Crystal & Space group & Method & Remark & Alloy formation enthalpy from the Pm-3m parent compounds MgInCl₃ and MgInBr₃ [meV/atom] \\
\hline
tetragonal MgInBr₂Cl & P4/mmm, No. 123 & GAM & doubtful: the cell and its end members may not have kept one structure & -5.930 \\
Mg2In2Br5Cl & I4/mmm & GAM & doubtful: the cell and its end members may not have kept one structure & 0.406 \\